HSE03 gives an As-for-Ge substitution (As_Ge) (next to 4 Si) in SnSiGe2 (P3m1, No. 156) (site fraction 1/16) a theoretical energy separation between the highest filled and lowest empty states of 0.000 eV. RPBE predicts that a Pb-for-Al substitution (Pb_Al) (site 1 of 2) in indium gallium aluminum antimonide (In2GaAl2Sb5) (Cm, No. 8) (site fraction 1/6) has a theoretical energy separation between the highest filled and lowest empty states of 0.000 eV. revPBE predicts that a neutral vacancy on the Si sublattice (V_Si) (site 2 of 3) in SiSn (P3m1, No. 156) (24-atom supercell) has a theoretical energy separation between the highest filled and lowest empty states of 0.000 eV. DFT (PBEsol) gives a neutral In-on-As antisite defect (In_As) (site 1 of 2) in In2AsSb (R3m, No. 160) (32-atom supercell) a theoretical energy separation between the highest filled and lowest empty states of 0.000 eV. DFT (r2SCAN) gives a neutral vacancy on the Se sublattice (V_Se) (site 3 of 3) in SnGeSSe3 (P3m1, No. 156) (24-atom supercell) a theoretical energy separation between the highest filled and lowest empty states of 0.000 eV. HSE06+D3(BJ) predicts that a neutral interstitial Cu atom (Cu_i) in Cs2SiF6 (Fm-3m, No. 225) (36-atom supercell) has a theoretical energy separation between the highest filled and lowest empty states of 1.665 eV, a net μ_spin per cell of 1 μ_B and a max. atomic spin moment ms of 0.340 μ_B. PBEsol+D3 gives CuAu-ordered InGaSb2 a theoretical energy separation between the highest filled and lowest empty states of 0.000 eV. HSE06+D3(BJ)-ATM gives a neutral vacancy on the O sublattice (V_O) (site 2 of 2) in tin oxide (SnO2) (Pbca, No. 61) (48-atom supercell) a theoretical energy separation between the highest filled and lowest empty states of 1.181 eV. hybrid DFT (HSE06) gives a neutral vanadium-on-Hf antisite defect in hafnium vanadium oxide (HfVO4) (Pmn21, No. 31) (24-atom supercell) a theoretical energy separation between the highest filled and lowest empty states of 1.302 eV, a net μ_spin per cell of 5 μ_B and a max. atomic spin moment ms of 1.684 μ_B. PBE+D3(BJ) gives Sc2Se2Te (R3m) (under -1% of biaxial strain in the (0001) plane) a theoretical energy separation between the highest filled and lowest empty states of 0.029 eV. DFT (PBE) gives a neutral Lu vacancy in CsLuS2 (P63/mmc) (32-atom cell) a theoretical energy separation between the highest filled and lowest empty states of 0.000 eV. HSE06@PBE predicts that a neutral W-on-S antisite defect (W_S) in a sheet of tungsten sulfide (WS2) (36-atom supercell) has a theoretical energy separation between the highest filled and lowest empty states of 1.162 eV, a net μ_spin per cell of 2 μ_B and a max. atomic spin moment ms of 1.230 μ_B. PBE0 gives a neutral vacancy on the Ge sublattice (V_Ge) (site 1 of 3) in Ge3Si3N8 (Pm, No. 6) (28-atom supercell) (remark: doubtful: the result may have an error that comes from the set-up or the analysis) a theoretical energy separation between the highest filled and lowest empty states of 0.000 eV. AM05 gives rock-salt YN (Fm-3m, No. 225) a theoretical energy separation between the highest filled and lowest empty states of 0.133 eV. revPBE gives a neutral P-on-Ga antisite in InGaAl2P4 (R3m) (32-atom cell) a theoretical energy separation between the highest filled and lowest empty states of 0.000 eV. DFT (r2SCAN) predicts that a neutral S-on-Si antisite defect (S_Si) in ZrSiS (P4/nmm, No. 129) (24-atom supercell) has a theoretical energy separation between the highest filled and lowest empty states of 0.000 eV. DFT (PBEsol) predicts that Zr substituting for Sc (site 1 of 2) in LuSc3N4 (R-3m) (1 in 12) has a theoretical energy separation between the highest filled and lowest empty states of 0.000 eV. DFT (PBE) predicts that a neutral vacancy on the In sublattice (V_In) in indium arsenide (InAs) (32-atom supercell) (remark: doubtful: the moment doesn't fit the electron count, so bands are partly filled on this k-mesh) has a theoretical energy separation between the highest filled and lowest empty states of 0.000 eV. AM05 predicts that Sb substituting for Sn in antiperovskite Sr3SnO (Pm-3m) (1 in 7) has a theoretical energy separation between the highest filled and lowest empty states of 0.000 eV. PBE+D3(BJ) predicts that BiSbSe2 (P3m1, No. 156) has a theoretical energy separation between the highest filled and lowest empty states of 0.000 eV. DFT (PBE) predicts that a Si-for-B substitution (Si_B) (site 2 of 2) in GaB2P3 (Cmc21, No. 36) (25% Si doping) has a theoretical energy separation between the highest filled and lowest empty states of 0.000 eV. PBE+D3 gives a neutral interstitial Cu atom (Cu_i) in indium gallium aluminum arsenide (InGa3AlAs5) (P1, No. 1) (30-atom supercell) a theoretical energy separation between the highest filled and lowest empty states of 0.000 eV. DFT (PBEsol) gives SnSi3Ge4 (P-43m) a theoretical energy separation between the highest filled and lowest empty states of 0.198 eV and a theoretical widest band gap in the vicinity of the Fermi level of 0.249 eV. hybrid DFT (HSE06) gives a P-for-O substitution (P_O) (site 4 of 6) in cadmium zinc oxide (CdZn5O6) (P3m1, No. 156) (16.7% P doping) (remark: doubtful: the step to a band edge, which was taken from another method's bands, may not hold here) a theoretical energy separation between the highest filled and lowest empty states of 0.000 eV.